We ran GGA-PBE on Sr2Mn3In4Pb (P-4m2, No. 115) and found that its maximum spin magnetic moment on a single atom is 3.950 μB.

We ran GGA-PBEsol on Mn2GeMoO7 (Cm, No. 8) (-3% equibiaxial strain in (001)) and found that its maximum spin magnetic moment on a single atom is 4.271 μB, its E_strain is 12.74 meV atom⁻¹ and its mean in-plane normal stress in the tension-positive convention is -5.037 GPa.

We ran PBEsol0 on triclinic nickel metavanadate (ε_[001] = +2%, uniaxial) and found that its maximum spin magnetic moment on a single atom is 1.643 μB.

When SrCr2SiO6 (Cc, No. 9) is calculated with r²SCAN, the maximum spin magnetic moment on a single atom is 2.950 μB.